Calculated properties

According to PBEsol, a (001) slab of Ni₄Au₂Sn₇ (about 8 Å thick (on the ordered crystal's own axes), with Pb for the outermost Sn) has a density of states within about 0.2 eV of the Fermi level of 0.630 states/eV per atom.

At the rev-vdW-DF2 level, the (10-10) surface of NiAs-type CoS (space group P63/mmc) (5.7 Å film) shows a density of states within about 0.2 eV of the Fermi level of 1.081 states/eV per atom.

At the r2SCAN+SOC level, Ca₄AuSnN₂ (space group Amm2) shows a density of states within about 0.2 eV of the Fermi level of 0.231 states/eV per atom.

At the HSE06 level, a (110)-oriented Ru₄FeGa₅ surface (space group P4/mmm) (8.4 Å film) shows a density of states within about 0.2 eV of the Fermi level of 0.373 states/eV per atom, a spin polarisation near the Fermi level of -12.05 % and a largest spin moment on one atom of 3.054 μB.

According to AM05, a (110)-oriented Ta₅RhPt₄ surface (space group P4/mmm) (7.9 Å film) has a density of states within about 0.2 eV of the Fermi level of 1.138 states/eV per atom.

At the HISS level, a (0001)-oriented Pd₆Ga₈Al surface (space group R3̄) (10.3 Å film) (remark: doubtful) shows a density of states within about 0.2 eV of the Fermi level of 0.292 states/eV per atom.

According to HSE06, MgIrAgIn (space group F4̄3m) has a density of states within about 0.2 eV of the Fermi level of 0.337 states/eV per atom and a mean Fermi velocity of 9.578 10⁵ m/s.

According to r2SCAN, PtAu4Cu5 (space group P4/mmm) has a density of states within about 0.2 eV of the Fermi level of 0.299 states/eV per atom.

According to optB88-vdW, a (100)-oriented Sr₂Pt₂Al₃ surface (space group C2/m) (14.6 Å film) has a density of states within about 0.2 eV of the Fermi level of 0.517 states/eV per atom.

At the PBEsol level, a (110)-oriented Nb₅Mo₄Ru surface (space group P4/mmm) (9.0 Å film) shows a density of states within about 0.2 eV of the Fermi level of 0.840 states/eV per atom.

According to r2SCAN, the (101̄0) surface of MnGe (manganese monogermanide) (space group P6/mmm) (7.2 Å film) has a density of states within about 0.2 eV of the Fermi level of 0.527 states/eV per atom, a spin polarisation near the Fermi level of -8.06 % and a largest spin moment on one atom of 3.121 μB.

According to SCAN+rVV10, Ag₄Al₃ (space group R3m) (remark: doubtful) has a density of states within about 0.2 eV of the Fermi level of 0.317 states/eV per atom.

According to HSE06, a (100)-oriented Pd₅Au surface (space group C2/m) (11.3 Å film) has a density of states within about 0.2 eV of the Fermi level of 1.211 states/eV per atom.

At the r2SCAN+SOC level, a (101)-oriented Ti₃GaN surface (space group P4/mbm) (13.5 Å film) shows a density of states within about 0.2 eV of the Fermi level of 0.826 states/eV per atom.

At the r2SCAN level, the (100) surface of ZrS (zirconium monosulfide) (space group P4/nmm) (8.9 Å film) shows a density of states within about 0.2 eV of the Fermi level of 0.617 states/eV per atom.

At the PBEsol level, a (010)-oriented V₃W₃Cr₂ surface (space group Immm) (4.3 Å film) shows a density of states within about 0.2 eV of the Fermi level of 1.390 states/eV per atom.

According to vdW-DF-cx, a (010) slab of LaIrAl (about 8 Å thick (on the ordered crystal's own axes), with Sb for the outermost Al) has a density of states within about 0.2 eV of the Fermi level of 0.550 states/eV per atom.

At the r2SCAN level, CaMgYZn (space group P4mm) shows a density of states within about 0.2 eV of the Fermi level of 0.755 states/eV per atom and a mean Fermi velocity of 3.283 10⁵ m/s.

At the r2SCAN level, a (100)-oriented AuSn surface (space group Pnma) (8.7 Å film) shows a density of states within about 0.2 eV of the Fermi level of 0.466 states/eV per atom.

According to LDA, a (001)-oriented Y₂AgSe surface (space group Cmcm) (8.3 Å film) has a density of states within about 0.2 eV of the Fermi level of 0.753 states/eV per atom.

At the r2SCAN+rVV10 level, a (110)-oriented Mn₄Co₃Ni surface (space group P4/mmm) (10.0 Å film) shows a density of states within about 0.2 eV of the Fermi level of 0.608 states/eV per atom, a spin polarisation near the Fermi level of 39.76 % and a largest spin moment on one atom of 3.829 μB.

At the HSE06 level, a (112̄0)-oriented Ta₂Nb₂CN surface (space group P3m1) (6.2 Å film) shows a density of states within about 0.2 eV of the Fermi level of 0.493 states/eV per atom.

At the HSE06 level, CaTi₂Ir₂ (space group I4/mmm) shows a density of states within about 0.2 eV of the Fermi level of 0.611 states/eV per atom.

At the HSE06 level, a (010)-oriented Mo₂AsS₂ surface (space group P2₁/m) (6.3 Å film) shows a density of states within about 0.2 eV of the Fermi level of 0.299 states/eV per atom.

At the TM level, a 2D sheet of alpha-ruthenium(III) iodide (space group R3̄) (1 layer) shows a density of states within about 0.2 eV of the Fermi level of 1.429 states/eV per atom.

According to HSE06, a (112̄0)-oriented Rh₃Cu surface (space group R3̄m) (13.3 Å film) has a density of states within about 0.2 eV of the Fermi level of 0.859 states/eV per atom.

At the r2SCAN level, a (101̄0)-oriented HfCoAl surface (space group P6̄2m) (11.8 Å film) shows a density of states within about 0.2 eV of the Fermi level of 0.810 states/eV per atom.

At the MVS level, the (100) surface of Ca6Mg5Al (space group Immm) (8.2 Å film) shows a density of states within about 0.2 eV of the Fermi level of 0.739 states/eV per atom.

According to HSE06, the (111) surface of L12 Pt3In (space group Pm-3m) (11.5 Å film) has a density of states within about 0.2 eV of the Fermi level of 0.529 states/eV per atom.

At the r2SCAN level, a (110)-oriented Ba₂SrMg surface (space group P4mm) (15.0 Å film) shows a density of states within about 0.2 eV of the Fermi level of 1.367 states/eV per atom.

At the TASK level, a (101)-oriented Mg₃Rh₂Cu surface (space group P4/mmm) (11.9 Å film) shows a density of states within about 0.2 eV of the Fermi level of 0.351 states/eV per atom.

At the PBEsol level, a (110)-oriented ScNi surface (space group Pm3̄m) (4.4 Å film) shows a density of states within about 0.2 eV of the Fermi level of 0.780 states/eV per atom.